Calculations on intermetallic TiNi3 (Pm-3m) (in the unit cell of FeNi3) with PBE yield a magnetic moment of 0.0 μB per atom.

With PBE+D3(BJ), we obtain for Sn2VTe3S2Se (P3m1) a magnetic moment of 0.1 μB per atom.

With PBEsol, we obtain for ZrMnSi2 (zirconium manganese silicide) (Pmn21) a magnetic moment of 0.2 μB per atom.

With vdW-DF2, we obtain for intermetallic RuCoNi (P21/m) (under biaxial strain of +1.5% in the (100) plane, other dimensions fixed) a magnetic moment of 0.6 μB per atom.

Calculations on La3YFe4O12 (lanthanum yttrium iron oxide) (Im-3m) (in the unit cell of La3YAl4O12) with PBEsol yield a magnetic moment of 0.5 μB per atom.

With PBEsol, we obtain for VNbO4 (vanadium niobium oxide) (Pmma) (AFM, alternating (010) planes) a magnetic moment of 0.0 μB per atom.

Calculations on orthorhombic lanthanum chromite (AFM, alternating (001) planes) with PBE+U yield a magnetic moment of 0.0 μB per atom.

With PBE, we obtain for Mn5Pt2Pd3 (P2/m) (+2.4% biaxial strain in the (010) plane) a magnetic moment of 2.2 μB per atom.

With PBEsol, we obtain for intermetallic Ag3Mo (Fm-3m) (remark: not the ground state) a magnetic moment of 0.2 μB per atom.

With PBE, we obtain for intermetallic MnNi (R-3m) (in the unit cell of MoNi) a magnetic moment of 2.0 μB per atom.

Calculations on intermetallic Fe5Co3 (C2/m) (biaxially strained by +1.2% in the (001) plane) with PBEsol yield a magnetic moment of 2.2 μB per atom.

Calculations on MnHg2S3 (manganese mercury sulfide) (I-4m2) with PBEsol yield a magnetic moment of 0.0 μB per atom.

Calculations on Mo6FeSe8 (molybdenum iron selenide) (R-3) with PBEsol yield a magnetic moment of 0.2 μB per atom.

Calculations on Bi2FeAlO6 (bismuth iron aluminum oxide) (R3) (biaxially strained by +1% in the (0001) plane) with mBJ (remark: not the ground state) yield a magnetic moment of 0.5 μB per atom.

With PBE, we obtain for PtNi2 (I4/mmm) (+1.6% uniaxial strain along [110], other dimensions held) a magnetic moment of 0.6 μB per atom.

With PBE, we obtain for Ti2Cr2AlN3 (P63mc) (-4.5% biaxial strain in the (0001) plane, other dimensions held) (remark: doubtful: a reported test of magnetic order or of stability may not show what is said of it) a magnetic moment of 0.4 μB per atom.

With LDA, we obtain for Sn3CuO4 (P4mm) (-1.6% biaxial strain in the (100) plane) (remark: doubtful: the run may have ended in a false, metastable or unconverged electronic or spin state) a magnetic moment of 0.0 μB per atom.

Calculations on intermetallic MnCoAl2 (P4/mmm) (biaxially strained by +2.4% in the (110) plane) with PBEsol yield a magnetic moment of 0.4 μB per atom.

Calculations on CsCl-type PdMn (biaxially strained by +3% in the (110) plane) with LDA yield a magnetic moment of 0.0 μB per atom.

Calculations on intermetallic Pd2PtNi5 (P4/mmm) (in the unit cell of Mn2PtNi5) with PBE yield a magnetic moment of 0.5 μB per atom.

With r2SCAN, we obtain for NiAs-type manganese selenide (biaxially strained by +2% in the (0001) plane) a magnetic moment of 0.0 μB per atom.

With revPBE, we obtain for AgMnF4 (silver manganese fluoride) (P-43m) a magnetic moment of 0.0 μB per atom.

With r2SCAN, we obtain for intermetallic Co3NiCu3Zn (P-6m2) (pressure: 8 GPa) a magnetic moment of 0.7 μB per atom.

With PBEsol, we obtain for La2CoO4 (lanthanum cobalt oxide) (Cmce) (Cmc2₁ starting structure) a magnetic moment of 0.2 μB per atom.